First-principles data

PBEsol run on Br2Cl2CrRb2 (space group I4/mmm, no. 139), AFM, alternating (101) planes finished: density of states within about 0.4 eV of the Fermi level = 0.247 states/eV per atom, largest spin moment on one atom = 3.556 μB, energy relative to the ferromagnetic start = 130.7 meV per Cr atom
vdW-DF-cx run on AlIr6Li5 (space group Immm, no. 71) finished: density of states within about 0.4 eV of the Fermi level = 0.862 states/eV per atom
r²SCAN run on ordered Hg0.75Cd0.25S (space group P-43m, no. 215), in the Pb3CdS4 lattice finished: mean distance to the nearest neighbour = 2.767 Å, mean distance from the Hg site to its 4 nearest neighbours = 2.788 Å
PET-OMat-S (machine-learned potential) run on PbV2 (space group I4/mmm, no. 139) finished: energy of formation = 0.29 eV/atom
PBEsol run on OZr3 (space group R-3c, no. 167) finished: density of states within about 0.2 eV of the Fermi level = 0.441 states/eV per atom
rVV10 run on C5H5BO4 (space group P2_1/c, no. 14), ε_biax = -2.4% in the (001) plane finished: hole mass (harmonic mean over directions) = 2.165 m_e, energy relative to the unstrained cell = 1.509 meV/atom, mean in-plane stress, positive in tension = -1.093 GPa
PBEsol run on Ag3Ti5 (space group P4/mmm, no. 123) finished: density = 7.055 g/cm³, mean distance to the nearest neighbour = 2.815 Å, lattice constant a = 2.872 Å, lattice constant c = 16.06 Å, mean distance from the Ag site to its 12 nearest neighbours = 2.882 Å
mBJ run on As2K2LiRb3 (space group R-3m, no. 166) (remark: doubtful) finished: hole mass (harmonic mean over directions) = 2.192 m_e
HSE06 run on AlBi3Ni12 (space group P4/mmm, no. 123) finished: density of states within about 0.4 eV of the Fermi level = 0.418 states/eV per atom
HSE06 run on AlMoNb2 (space group P4_2/mmc, no. 131) (remark: doubtful: it includes the strain energy of another functional's geometry) finished: energy of formation = -0.19 eV/atom
r²SCAN run on In2KOP2Rb (space group I4mm, no. 107) finished: volume = 24.1 Å³/atom
mTASK run on IrLa4S2Se (space group P2/m, no. 10) finished: calculated band gap = 0.00 eV
r²SCAN run on TaNbPd4 (space group Cmmm) finished: energy of formation = -0.43 eV/atom
r2SCAN+D3(BJ) run on PtTe4Ti (space group P2/m, no. 10), at 6 GPa finished: longest distance from Ti to its first shell of neighbours = 2.735 Å, change in volume = -10.56 %
PBEsol run on AgPt5 (space group P-62m, no. 189) finished: bulk modulus = 245 GPa
PBEsol run on Mn2AlB2 MAB phase (space group Cmmm), -2% uniaxial strain along [001] finished: net moment = 0.10 μB/atom
r²SCAN run on Nb2V3Mo (space group R-3m), -3% biaxial strain in the (0001) plane, other dimensions held finished: energy relative to the unstrained cell = 42.50 meV/atom, mean in-plane stress, positive in tension = -15.44 GPa
r²SCAN run on CoFe2Ni3Pt2 (space group Pmmm, no. 47), at 16 GPa finished: longest distance from Co to its first shell of neighbours = 2.550 Å, change in volume = -6.141 %
HISS run on Sc3SnN2 (space group P63/mmc) finished: calculated band gap = 0.00 eV
r²SCAN run on CMg2NTi4 (space group P-3m1, no. 164), -1% uniaxial strain parallel to [0001] finished: volume = 14.9 Å³/atom
MACE-MPA-0 (machine-learned potential) run on BaFeMnP2 (space group I-4m2, no. 119) finished: volume = 18.3 Å³/atom
r2SCAN+D4 run on gamma-MgH2 (space group Pbcn), +1.6% uniaxial strain along [010], other dimensions held finished: mean electron mass = 0.53 m_e
r²SCAN run on MgO6Sc2Zr (space group R3, no. 146) finished: elastic constant C33 = 251.3 GPa, elastic constant C44 = 83.04 GPa, Poisson's ratio (Hill average) = 0.294, longitudinal speed of sound in a polycrystal = 8.144 km/s, transverse speed of sound in a polycrystal = 4.401 km/s, elastic Debye temperature = 644.3 K
PBEsol run on AgLaO4Ti (space group P4/nmm, no. 129), at 6 GPa finished: mean electron mass = 0.64 m_e
r²SCAN run on Cd8RhU2 (space group P4/mmm, no. 123) finished: density of states within about 0.4 eV of the Fermi level = 0.930 states/eV per atom
optPBE-vdW run on AuAg (space group P21/m) (remark: doubtful) finished: mean Fermi velocity = 11.08 10⁵ m/s
HSE06 run on BaFNaSe (space group P4/nmm, no. 129) (remark: doubtful: it includes the strain energy of another functional's geometry) finished: energy of formation = -2.52 eV/atom
PBEsol run on Cu2TaW3 (space group Cmmm, no. 65), +1.5% uniaxial strain parallel to [010] finished: calculated band gap = 0.00 eV
mBEEF run on Ge3Pu (space group Pm-3m, no. 221) (remark: not the ground state; doubtful: it includes the strain energy of another functional's geometry) finished: energy of formation = -0.43 eV/atom
HSE06 run on Cs2Cu2Te4Zr (space group C222, no. 21) finished: volume = 34.8 Å³/atom
PET-OMat-S (machine-learned potential) run on BaCaPb (space group Pnma, no. 62), at 1 GPa finished: volume = 38.2 Å³/atom
optB88-vdW run on ReSSe (space group P6_3mc, no. 186) (remark: doubtful: it includes the strain energy of another functional's geometry) finished: energy of formation = -0.26 eV/atom